Mn segregated at the Σ9 (114)[1-10] symmetric tilt grain boundary in fcc Cu, substitutional at a Cu site 3.6 Å from the GB plane, one solute per 1.08 nm² / r²SCAN (remark: this method missed its lab check) / E$_{seg}$ relative to a substitutional site in bulk Cu (negative if bound) -0.05 eV